According to DFT (r2SCAN), TlP4N7 (Pmn21) has a theoretical energy gap of 4.04 eV.